Computed values

Q: What does band alignment in G0W0 (on r2SCAN's bands) give for the (010) surface of BiGaO3 (Pcca)?
A: The minimum carrier injection barrier from GaAs in G0W0 is 0.13 eV.